Computed values

HSE06 ΔSCF on r2SCAN geometries run on cubic diamond (C), substitutional S atom (SC), charge +2, atom: C with 3 C at 1.54 Å and 1 S at 1.70 Å, 1.7 Å from the defect (remark: such values missed their lab check) finished: ΔBE(C 1s) vs. defect-free bulk = 2.93 eV
DFT-HSE06 run on an O vacancy in amorphous Ga-Zn oxide (Ga:Zn = 2:1), mean over 17 sites with 2 Ga + 1 Zn around the O site (remark: a learned potential made the glass; probably too shallow; leaves out levels buried in the valence band) finished: occupied defect-state KS energy minus CBM energy, charge 0 = -2.44 eV
r2SCAN ΔSCF on r2SCAN+rVV10 geometries run on clean Ru(0001) surface, F atom (in F5Mo; bonded to Mo, and to Ru of the surface; F-Mo 1.98 Å, F-surface Ru 2.17 Å; one of 2 alike) of the adsorbed product of the step MoF6 → MoF5* + F*, coverage 0.99 per nm² (remark: not checked against measurements; the product may have lower forms) finished: F 1s binding energy shift relative to F bonded to Mo in gas-phase MoF6 (work function of the adsorbate-free surface added) = -4.01 eV, initial-state term of ΔEB(F 1s) relative to F attached to Mo in MoF6 gas, after adding the work function Φ of the adsorbate-free surface = -1.32 eV, electronic relaxation part of the work-function-corrected fluorine 1s XPS shift vs. F attached to Mo in MoF6 vapour (Φ of the adsorbate-free surface added) = -2.69 eV
optB88-vdW//rev-vdW-DF2 run on Mo(PF2)2(PF3)* dissociation into Mo(PF2)(PF3)* and PF2* on Mo(110) (remark: the same calculation in rev-vdW-DF2 missed its lab check; a ligand is bound by another atom than usual; further bonds break past the saddle) finished: Ea from the adsorbed reactant = 0.62 eV
DFT-PBEsol run on tetragonal Hf2Au (space group I4/mmm, No. 139), r2SCAN structure finished: ρλ along the a axis at constant λ = 19.2 ×10⁻¹⁶ Ω m², product of bulk resistivity and electron mean free path for current along c, with constant mean free path = 24.0 ×10⁻¹⁶ Ω m², ρλ product (constant mean free path, from the direction-averaged conductivity) = 20.6 ×10⁻¹⁶ Ω m²
HISS run on monoclinic ZrO2 (space group P21/c, No. 14), Si on the Zr site (SiZr), net spin 1 μB at charge -1 and 0 μB at charge -2 (remark: a lower electronic state was found; such values missed their lab check) finished: reorganisation energy λ for q = -1, starting at the q = -2 equilibrium geometry = 1.33 eV, S (q = -1, from the q = -2 geometry) = 22, effective phonon energy ħΩ in charge state -1, along the -1/-2 configuration coordinate = 55 meV, reorganisation energy λ for q = -2, starting at the q = -1 equilibrium geometry = 1.07 eV, S (q = -2, from the q = -1 geometry) = 20, effective phonon energy ħΩ in charge state -2, along the -1/-2 configuration coordinate = 49 meV
PBEsol at r2SCAN's lattice run on diamond cubic Si (space group Fd-3m, No. 227), C–N defect pair (C_Si–N_i), charge 0, C1 symmetry, local vibrational mode: the 3rd highest of 5, mainly a stretch of Si-C finished: harmonic wavenumber for a supercell of 64 lattice sites with single-k-point sampling = 660 cm⁻¹
DFT-r2SCAN run on O_i in a-In-Ga-Zn-O (In:Ga:Zn = 1:1:2), at a site where it rests at charge 0 as a peroxide ion, with O bonded to Ga at 1.93 Å, In at 2.19 Å, and O bonded to In at 2.07 Å, Zn at 2.20 Å, Fermi level at the conduction band minimum, against ½O2 (remark: a learned potential made the glass; not checked against measurements, and a related check on crystals missed; a single hole may be bound too weakly; one site in one model) finished: E_f (q = -1) = 0.22 eV
r2SCAN+rVV10 run on Nb(OEt)5 adsorbed on bare Cu(111), coverage 0.67 per nm², intact finished: net QTAIM charge of the adsorbate = -0.17 e, ΔΦ = -1.33 eV
rev-vdW-DF2 run on SiHF3* → SiHF2* + F* on the Ni/Si-terminated NiSi(010) surface (lattice parameters b < a < c) (remark: this method missed its lab check; the saddle has no imaginary mode on a rigid slab) finished: Ea from the adsorbed reactant = 0.21 eV, ETS − E(gas-phase reactant) = -0.21 eV
r2SCAN+rVV10 run on dehydrated surface of amorphous SiO2 bearing strained, exposed Si centers and 1.4 free OH groups per square nanometer, reaction O-H* + Hf(NMe2)4 → O-Hf(NMe2)3* + HNMe2 (Hf(NMe2)4 = tetrakis(dimethylamido)hafnium) at a full inhibitor layer of butanethiol (bound by BuSH → C4H9S* + H*; 0.7 per nm²), 1.45 nm² cell (remark: not checked against measurements; one patch of a glass that a learned potential made; the slab has a lower form) finished: reaction energy to the adsorbed products, relative to the separated reactants = -2.26 eV, reaction energy to the fully separated products, referenced to the separated reactants = -1.57 eV
rev-vdW-DF2 run on solid Sn(StBu)4, molecular crystal, space group P-421c, 2 formula units per primitive cell (remark: this method missed its lab check on differences between like compounds; melting and decomposition are ignored; this method overstates metal-organics' vapor pressures, on average over tenfold; this functional's sublimation energies depend on the pseudopotentials) finished: log10 of the 25 °C saturation vapor pressure in Pa = -6.8, log10 of the 150 °C saturation vapor pressure in Pa = 0.3, log10 of the 200 °C saturation vapor pressure in Pa = 2.1, log10 of the 250 °C saturation vapor pressure in Pa = 3.5, T_sub at a vapor pressure of 1 Torr = 474 K
ωB97M-V//ωB97X-D3(BJ) run on gas-phase protolysis Pt(acac)2 + HI → Pt(acac)I + Hacac, Hacac: acetylacetone (enol), acac: acetylacetonate (remark: this method missed its lab check on activation energies) finished: 298 K activation enthalpy for the singlet channel measured from the separated-reactant asymptote = 88.9 kJ mol⁻¹
harmonic transition-state theory on optB88-vdW//rev-vdW-DF2 run on reaction of adsorbed SiCH3 with adsorbed H to form adsorbed CH4 and adsorbed Si on iridium (111) (remark: the same calculation in rev-vdW-DF2 missed its lab check on barriers) finished: log10 of the forward rate coefficient in s⁻¹ per surface site at 200 °C, for unit coverages of the reactants = -10.2, log10 of the forward rate coefficient in s⁻¹ per surface site at 300 °C, for unit coverages of the reactants = -6.1, log10 of the forward rate coefficient in s⁻¹ per surface site at 400 °C, for unit coverages of the reactants = -3.3, log10 of the backward rate constant in site⁻¹ s⁻¹ at 300 °C and unit coverages = -0.8
r2SCAN with HSE06 band edges run on α-AlF3 (space group R-3c), interstitial N (remark: a lower state may be missing) finished: ZPL (h⁺ capture at q = -1) = 7.06 eV, relaxation energy E_rel (hole capture, initial charge -1) = 1.68 eV, average phonon energy ⟨ħω⟩ for hole trapping at a defect of charge -1 = 89 meV, lower bound on the electron–phonon coupling strength (Huang–Rhys S) for hole capture at defect charge -1 = 18.8, classical NMP hole-capture barrier (initial charge state -1) = 4.30 eV, PL band width W(300 K) for hole capture by the -1 state = 0.94 eV
r2SCAN+rVV10 run on wurtzite AlN with Ca on 8.33% of the cation sites and Zr on 8.33% of the cation sites, (0001) film at -1% biaxial strain, one quasi-random Al40Ca4Zr4N48 cell (remark: this method missed its lab check) finished: square of the thickness-mode electromechanical coupling factor kt = 6.9 %
LC-ωPBE-D3(BJ)/SMD//B3LYP-D4 run on the aqueous reaction H2O2 + Si(OH)(OSiH3)3 → Si(OH)(OOH)(OSiH3)2 + SiH3(OH), undissociated molecules at 1 mol/L in pure water, no explicit solvent (remark: checked against only a few measurements) finished: G(products) − G(reactants) at 25 °C = 35.0 kJ mol⁻¹
DFT-r2SCAN run on a-InGaZnO4 (cooling rate 270 K/ps), O atom (bonded to 1 In, 1 Ga and 1 Zn; 3.19 Å from the defect) at interstitial H (charge +1; as a hydroxyl; nearest metals Ga at 2.5 Å, Zn at 2.5 Å, Ga at 2.7 Å, Ga at 3.4 Å and In at 3.4 Å) (remark: not checked against measurements; a learned potential made the glass; without the cell's charged background, about 0.2 eV higher per unit of positive charge; with the core hole its sign may differ) finished: O 1s binding energy shift without final-state effects, relative to the O average in the defect-free film = 0.30 eV, initial-state O 1s core-level binding energy shift relative to the same atom in the defect-free structure = 0.24 eV
rev-vdW-DF2//r2SCAN+rVV10 run on Re(0001) + 8.6 F nm⁻² (terrace), etch step *ReO3 + *F → ReO3F(g) (the Re is an adatom, and takes F from the terrace), 1.05 nm² cell (remark: not checked against measurements) finished: E(adsorbed product, lowest form found) − E(reactant state) = 0.16 eV
ωB97X-D3(BJ) run on gaseous HfCp(OH)3⁺, doublet, cation of: (cyclopentadienyl)trihydroxohafnium finished: smallest angle subtended at hafnium by two bonded oxygen atoms = 109 °, largest oxygen–hafnium–oxygen bond angle = 114 °
DFT-r2SCAN run on zincblende GaAs (space group F-43m, No. 216), Si on the As site (SiAs), charge -1, Td symmetry, local vibrational mode: the only one, 3-fold degenerate finished: wave number within the harmonic approximation = 394 cm⁻¹, harmonic wavenumber for a supercell of 64 lattice sites with single-k-point sampling = 398 cm⁻¹, harmonic LVM frequency ω with ³⁰Si instead of ²⁸Si as the defect Si atom = 383 cm⁻¹
HSE06//r2SCAN+rVV10 run on HF-modified wurtzite ZnO(10-10) (3.0 molecules/nm² adsorbed on the clean surface), reaction HF(g) → HF(surface, split or whole), 1.34 nm² cell (remark: not checked against measurements) finished: mean energy change of the reaction on going from zero to this coverage = -1.57 eV, average ΔE of reaction over the coverage range from 1.5 per nm² to the present coverage = -1.54 eV
r2SCAN ΔSCF on r2SCAN+rVV10 geometries run on bare C54-phase TiSi2(001), surface Ti atom (bonded to 8 Si, and to Cl of the adsorbate; 0.1 Å above the adsorbate-free surface's top heavy atom) beside reacted ClF3 (split into Cl (on Ti) and 3 × F (on Ti)), coverage 0.64 per nm² (remark: its lab check passed, but had no case like this; the thin slab distorts; the surface is metastable, as it has a lower form; other products may be lower) finished: binding energy offset of the titanium 2p3/2 photoemission peak from the substrate's own peak = 0.97 eV, initial-state contribution to the Ti 2p3/2 core-level shift relative to the substrate peak = 1.23 eV, final-state contribution to the Ti 2p3/2 core-level shift relative to the substrate peak = -0.26 eV
HSE06 on r2SCAN geometries run on amorphous oxide with a metal composition of In:Ga:Zn = 1:1:4, Ga atom (neighbours O at 1.79, 1.87, 1.87 and 1.90 Å; nearest metal Ga at 3.03 Å; 4.38 Å from the defect) at an O vacancy (charge +1; the missing O was bonded to 1 In, 1 Ga and 2 Zn; nearest metals Ga at 1.8 Å, Zn at 2.2 Å, In at 2.5 Å, Zn at 2.6 Å and Zn at 3.2 Å) (remark: a learned potential made the glass; this form is never the stable one in HSE06) finished: atomic s spin population ρs in the PAW sphere = 0.006 electrons, p component of the local spin magnetization in the PAW sphere = 0.006 electrons, d-orbital spin population in the atom's PAW sphere = 0.002 electrons
r2SCAN+rVV10//rev-vdW-DF2 run on cyclo[CH2CH2CH2CH2CH]* → cyclo[CH2CH2CH2CHCH]* + H* on Si-terminated RhSi(011) (MnP type, b < a < c) (remark: not checked against measurements) finished: reaction energy with each species adsorbed separately = 0.54 eV
r2SCAN+rVV10 run on Sc single atom + V_Se(top) in free-standing 1H-WSe2 monolayer, where it lands from above, in a periodic sheet of 80 atoms finished: E_HOMO vs. vacuum level on the side with the atom = -4.61 eV, E_LUMO vs. vacuum level on the side with the atom = -4.00 eV
r2SCAN+rVV10 run on (100)-oriented tetragonal ZrO2 film (P42/nmc) sandwiched between short-circuited silicon-terminated CoSi2(001) electrodes, 8 cation planes thick, clamped to the polar phase's lattice, pseudocubic indices, fourfold axis in the plane along the polar phase's long axis, fluorite-type CoSi2 strained to fit the film, abrupt single-domain model (remark: the same calculation in HSE06 missed its lab check; the film's middle turned polar) finished: two-interface average electron barrier Φe = 1.55 eV, ΦBp (mean of top and bottom interfaces) = 2.85 eV
HSE06 (partly with r2SCAN force constants) + T-matrix and Boltzmann transport run on rutile SnO2 (space group P42/mnm), Zn on Sn's site, charge -2, no free-carrier scattering, 1e20 defects/cm³, averaged over directions (remark: the same calculation in r2SCAN missed its lab check on dopants that give free carriers; the change in the bonds probably reaches beyond the atoms calculated) finished: κL (300 K, defect mass perturbation only) = 44.2 W/m-K
PBE0-D3(BJ) run on gaseous GeMe3Br finished: molecular dipole moment = 2.99 D, ε_HOMO = -7.69 eV, calculated E_LUMO − E_HOMO = 7.28 eV, zero-point vibrational correction = 291.5 kJ mol⁻¹, molar entropy under standard conditions of pressure, 298 K = 392 J/(mol K), calculated harmonic wavenumber of the strongest IR absorption band = 850 cm⁻¹
DFT-r2SCAN run on silver at the coincidence-lattice interface between the (001) faces of Mo and TiN, one solute atom per 0.79 nm², matched at 8:9 surface cells, rotated by 45°, TiN strained by -0.7% and -0.7% (remark: not checked against measurements; an idealized interface, with no sites tried inside the TiN) finished: solute free-surface segregation energy, Mo fracture surface vs bulk Mo substitutional site (negative if favourable) = -2.49 eV
r2SCAN+rVV10 run on threefold-coordinated (sp²) amorphous BN, one H2 molecule, at one cell's bottleneck, in a ring of 7 B and 7 N atoms, centred 2 Å from the nearest atom of the undisturbed glass, closest contact H to N 1.93 Å, at the transition state (remark: the glass is a bond-switching model; for the intact gas, which may also react with the glass) finished: total Bader charge of the molecule = -0.05 e, bond length of the molecule = 0.735 angstrom, maximum atomic displacement of the glass = 0.24 angstrom, strain energy of the glass network = 0.38 eV
ωB97X-D3(BJ) run on pre-reaction adduct for gas-phase formation of CH3NHCH2 and Si(OH)(OSiH3)3 from HN(CH3)2 and Si(O)(OSiH3)3, doublet; second reactant: a molecular model of a non-bridging oxygen, which is an Si-O radical; surface modeled: silica finished: S − S(separated reactants) at 298 K and 1 bar = -186.0 J/(mol K), N···O separation in the additional bonding contact between the reactants = 2.13 angstrom, Mayer bond order of the additional N–O bond between the two reactants = 0.36, Hirshfeld charge of the first reactant fragment = 0.41 e, total spin population on the atoms of the first reactant = 0.52